Crystal & Symmetry & Theory & Ep,mid/Ep,max of the three principal plasma energies & Solar absorptance of a flat surface [%] & Daylight transmittance at a film thickness of 10 nm [%] & Q_LSP (−ε′/ε″) at 633 nm & Reflectance at 633 nm [%] & Reflectance difference between polarizations at 633 nm [points] \\
\hline
Sc₃NiSi₃ & No. 12 & r2SCAN & 0.78 & 49 & 29 & 0.00 & 45 & 4 \\